Computed values

the aqueous conversion of [Pb(C2H3O2)(OH)(H2O)] (roughly seesaw, singlet, ligand bound by 2 carboxyl O) to [Pb(C2H3O2)(OH)] (trigonal pyramidal, singlet, ligand bound by 2 carboxyl O) (balanced by liquid water; ligand, in any protonation state: acetate) was studied in r2SCAN-D4/SMD//B3LYP-D4 with no outer waters (remark: not checked against measurements), where its standard Gibbs energy change (ΔG°, 25 °C) equals 1.2 kJ mol⁻¹. Within PBE0-D3(BJ)/SMD//B3LYP-D4 with no outer waters, the aqueous conversion of [Pb(H3SiO4)2(H2O)2] (distorted seesaw, singlet, ligand bound by 2 O, protonated at O ×6) to [Pb(H3SiO4)(H4SiO4)(OH)(H2O)] (seesaw, singlet, ligand bound by 1 O and 1 OH, protonated at O ×6 and coordinated O) (balanced by liquid water; ligand, in any protonation state: silicate) (remark: not checked against measurements) is found to have a standard Gibbs energy change (ΔG°, 25 °C) of 7.5 kJ mol⁻¹. the aqueous conversion of [Fe(NO3)(OH)(H2O)4] (octahedral, quintet, ligand bound by 1 O) to [Fe(NO3)(OH)(H2O)3] (octahedral, quintet, ligand bound by 2 O) (balanced by liquid water; ligand, in any protonation state: nitrate) was studied in ωB97M-V/SMD//B3LYP-D4 with no outer waters (remark: not checked against measurements), where its standard Gibbs energy change (ΔG°, 25 °C) equals -9.9 kJ mol⁻¹. the aqueous conversion of [Ru(NH3)3(H2O)4]⁴⁺ (capped trigonal prismatic, singlet) to [Ru(NH3)3(H2O)3]⁴⁺ (octahedral, triplet) (reaction balanced with liquid water) was studied in ωB97M-V/SMD//B3LYP-D4 with 12 explicit outer waters and a learned potential's vibrations (remark: not checked against measurements; unsure by about 10 kJ/mol), where its standard Gibbs energy change (ΔG°, 25 °C) equals 1.0 kJ mol⁻¹. the aqueous conversion of [Ru(C2H5O7P2)(OH)(H2O)2] (octahedral, triplet, ligand bound by 1 alcohol O and 2 phosphoryl O, protonated at phosphoryl O ×2) to [Ru(C2H6O7P2)(OH)2(H2O)2] (octahedral, triplet, ligand bound by 2 phosphoryl O, protonated at alcohol O and phosphoryl O ×2) (balanced by liquid water; ligand, in any protonation state: 1-hydroxyethane-1,1-diphosphonate) was studied in LC-ωPBE-D3(BJ)/SMD//B3LYP-D4 with no outer waters (remark: not checked against measurements), where its standard Gibbs energy change (ΔG°, 25 °C) equals 11.6 kJ mol⁻¹. the aqueous conversion of [V(C6H4O2)(H2O)4]⁺ (octahedral, triplet, ligand bound by 2 phenolic O) to [V(C6H5O2)(OH)(H2O)3]⁺ (octahedral, triplet, ligand bound by 1 phenolic O and 1 phenolic OH, protonated at coordinated phenolic O) (balanced by liquid water; ligand, in any protonation state: catecholate) was studied in r2SCAN-D4/SMD//B3LYP-D4 with no outer waters (remark: not checked against measurements), where its standard Gibbs energy change (ΔG°, 25 °C) equals 18.8 kJ mol⁻¹. Within LC-ωPBE-D3(BJ)/SMD//B3LYP-D4 with no outer waters, the aqueous conversion of [Bi(NH3)3(H2O)5]³⁺ (distorted dodecahedral, singlet) to [Bi(NH3)3(H2O)2]³⁺ (square pyramidal, singlet) (balanced by liquid water) (remark: not checked against measurements) is found to have a standard Gibbs energy change (ΔG°, 25 °C) of -13.3 kJ mol⁻¹. Within r2SCAN-D4/SMD//B3LYP-D4 with no outer waters, the aqueous conversion of [Ru(NH3)5(H2O)2]⁴⁺ (capped trigonal prismatic, singlet) to [Ru(NH3)5(H2O)]⁴⁺ (octahedral, triplet) (balanced by liquid water) (remark: not checked against measurements) is found to have a standard Gibbs energy change (ΔG°, 25 °C) of -8.5 kJ mol⁻¹. Within ωB97M-V/SMD//B3LYP-D4 with no outer waters, the aqueous conversion of [Cu(C2H6O2)(H2O)2]⁺ (distorted T-shaped, singlet, ligand bound by 1 alcohol OH, protonated at alcohol O and coordinated alcohol O) to [Cu(C2H6O2)(H2O)3]⁺ (tetrahedral, singlet, ligand bound by 1 alcohol OH, protonated at alcohol O and coordinated alcohol O) (balanced by liquid water; ligand, in any protonation state: ethylene glycol) (remark: not checked against measurements) is found to have a standard Gibbs energy change (ΔG°, 25 °C) of 7.7 kJ mol⁻¹. Within PBE0-D3(BJ)/SMD//B3LYP-D4 with no outer waters, the aqueous conversion of [Ru(C2O4)3]³⁻ (octahedral, doublet, ligand bound by 6 carboxyl O) to [Ru(C2O4)3(H2O)]³⁻ (octahedral, doublet, ligand bound by 5 carboxyl O) (balanced by liquid water; ligand, in any protonation state: oxalate) (remark: not checked against measurements) is found to have a standard Gibbs energy change (ΔG°, 25 °C) of 33.7 kJ mol⁻¹. the aqueous conversion of [TeF3(OH)] (seesaw, singlet) to [TeF3(OH)(H2O)2] (pentagonal pyramidal, singlet) (reaction balanced with liquid water) was studied in ωB97M-V/SMD//B3LYP-D4 with no outer waters (remark: not checked against measurements), where its standard Gibbs energy change (ΔG°, 25 °C) equals 23.7 kJ mol⁻¹. the aqueous conversion of [WO2(C2H3O2)(OH)(H2O)2] (distorted octahedral, singlet, ligand bound by 1 carboxyl O) to [WO2(C2H3O2)(OH)(H2O)] (octahedral, singlet, ligand bound by 2 carboxyl O) (balanced by liquid water; ligand, in any protonation state: acetate) was studied in r2SCAN-D4/SMD//B3LYP-D4 with no outer waters (remark: not checked against measurements), where its standard Gibbs energy change (ΔG°, 25 °C) equals -0.7 kJ mol⁻¹. the aqueous conversion of [Zn(C3H4N2)3(H2O)3]²⁺ (octahedral, singlet, ligand bound by 3 ring N, protonated at ring N ×3) to [Zn(C3H4N2)3(H2O)2]²⁺ (trigonal bipyramidal, singlet, ligand bound by 3 ring N, protonated at ring N ×3) (balanced by liquid water; ligand, in any protonation state: imidazole) was studied in LC-ωPBE-D3(BJ)/SMD//B3LYP-D4 with no outer waters (remark: not checked against measurements), where its standard Gibbs energy change (ΔG°, 25 °C) equals -22.3 kJ mol⁻¹. the aqueous conversion of [Ba(OH)(H2O)7]⁺ (square antiprismatic, singlet) to [Ba(OH)(H2O)7]⁺ (dodecahedral, singlet) was studied in ωB97M-V/SMD//B3LYP-D4 with 12 explicit outer waters and a learned potential's vibrations (remark: not checked against measurements; unsure by about 10 kJ/mol), where its standard Gibbs energy change (ΔG°, 25 °C) equals 15.0 kJ mol⁻¹. the aqueous conversion of [WO2(C7H4O3)(OH)(H2O)]⁻ (distorted octahedral, singlet, ligand bound by 1 carboxyl O and 1 phenolic O) to [WO2(C7H4O3)(OH)]⁻ (trigonal bipyramidal, singlet, ligand bound by 1 carboxyl O and 1 phenolic O) (balanced by liquid water; ligand, in any protonation state: salicylate) was studied in r2SCAN-D4/SMD//B3LYP-D4 with no outer waters (remark: not checked against measurements), where its standard Gibbs energy change (ΔG°, 25 °C) equals 3.6 kJ mol⁻¹. the aqueous conversion of [Co(CH2N5)(OH)(H2O)4]⁺ (octahedral, singlet, ligand bound by 1 ring N) to [Co(CH2N5)(OH)(H2O)3]⁺ (trigonal bipyramidal, quintet, ligand bound by 1 ring N) (balanced by liquid water; ligand, in any protonation state: 5-aminotetrazolate) was studied in r2SCAN-D4/SMD//B3LYP-D4 with no outer waters (remark: not checked against measurements; a structure keeps a stray imaginary mode), where its standard Gibbs energy change (ΔG°, 25 °C) equals 42.0 kJ mol⁻¹. Within ωB97M-V/SMD//B3LYP-D4 with 12 explicit outer waters and a learned potential's vibrations, the aqueous conversion of [Ru(H2PO4)2(OH)(H2O)3] (octahedral, doublet, ligand bound by 2 phosphoryl O, protonated at phosphoryl O ×4) to [Ru(HPO4)(H2PO4)(H2O)4] (octahedral, doublet, ligand bound by 2 phosphoryl O, protonated at phosphoryl O ×3) (balanced by liquid water; ligand, in any protonation state: phosphate) (remark: not checked against measurements; unsure by about 10 kJ/mol) is found to have a standard Gibbs energy change (ΔG°, 25 °C) of 3.0 kJ mol⁻¹. the aqueous conversion of [TiF(OH)3(H2O)2]⁻ (distorted octahedral, doublet) to [TiF(OH)3(H2O)]⁻ (trigonal bipyramidal, doublet) (reaction balanced with liquid water) was studied in LC-ωPBE-D3(BJ)/SMD//B3LYP-D4 with no outer waters (remark: not checked against measurements), where its standard Gibbs energy change (ΔG°, 25 °C) equals -4.0 kJ mol⁻¹. Within r2SCAN-D4/SMD//B3LYP-D4 with no outer waters, the aqueous conversion of [Sr(C5H7O2)(OH)(H2O)5] (distorted dodecahedral, singlet, ligand bound by 2 carbonyl O) to [Sr(C5H7O2)(OH)(H2O)7] (capped square antiprismatic, singlet, ligand bound by 1 carbonyl O) (balanced by liquid water; ligand, in any protonation state: acetylacetonate) (remark: not checked against measurements) is found to have a standard Gibbs energy change (ΔG°, 25 °C) of 10.9 kJ mol⁻¹. the aqueous conversion of [Ce(C2O4)2(H2O)5] (capped square antiprismatic, singlet, ligand bound by 4 carboxyl O) to [Ce(C2O4)2(H2O)3] (capped trigonal prismatic, singlet, ligand bound by 4 carboxyl O) (balanced by liquid water; ligand, in any protonation state: oxalate) was studied in PBE0-D3(BJ)/SMD//B3LYP-D4 with no outer waters (remark: not checked against measurements), where its standard Gibbs energy change (ΔG°, 25 °C) equals -11.5 kJ mol⁻¹. the aqueous conversion of [Ga(C7H4O3)(H2O)4]⁺ (octahedral, singlet, ligand bound by 1 carboxyl O and 1 phenolic O) to [Ga(C7H5O3)(OH)(H2O)2]⁺ (trigonal bipyramidal, singlet, ligand bound by 1 carboxyl O and 1 phenolic O, protonated at carboxyl O) (balanced by liquid water; ligand, in any protonation state: salicylate) was studied in LC-ωPBE-D3(BJ)/SMD//B3LYP-D4 with no outer waters (remark: not checked against measurements), where its standard Gibbs energy change (ΔG°, 25 °C) equals 12.2 kJ mol⁻¹. Within LC-ωPBE-D3(BJ)/SMD//B3LYP-D4 with no outer waters, the aqueous conversion of [Sc(HSO4)(H2O)6]²⁺ (capped octahedral, singlet, ligand bound by 1 sulfuryl O, protonated at sulfuryl O) to [Sc(HSO4)(H2O)7]²⁺ (dodecahedral, singlet, ligand bound by 1 sulfuryl O, protonated at sulfuryl O) (balanced by liquid water; ligand, in any protonation state: sulfate) (remark: not checked against measurements) is found to have a standard Gibbs energy change (ΔG°, 25 °C) of 9.8 kJ mol⁻¹. Within LC-ωPBE-D3(BJ)/SMD//B3LYP-D4 with no outer waters, the aqueous conversion of [Ce(C6H4NO2)(H2O)7]²⁺ (capped square antiprismatic, doublet, ligand bound by 1 carboxyl O and 1 ring N) to [Ce(C6H4NO2)(H2O)5]²⁺ (pentagonal bipyramidal, doublet, ligand bound by 1 carboxyl O and 1 ring N) (balanced by liquid water; ligand, in any protonation state: picolinate) (remark: not checked against measurements) is found to have a standard Gibbs energy change (ΔG°, 25 °C) of -4.9 kJ mol⁻¹. Within r2SCAN-D4/SMD//B3LYP-D4 with no outer waters, the aqueous conversion of [Co(C2H2N3)(C2H3N3)(H2O)4]⁺ (octahedral, quartet, ligand bound by 2 ring N, protonated at ring N) to [Co(C2H2N3)(C2H3N3)(H2O)3]⁺ (trigonal bipyramidal, quartet, ligand bound by 2 ring N, protonated at ring N) (balanced by liquid water; ligand, in any protonation state: 1,2,4-triazole) (remark: not checked against measurements) is found to have a standard Gibbs energy change (ΔG°, 25 °C) of 10.6 kJ mol⁻¹.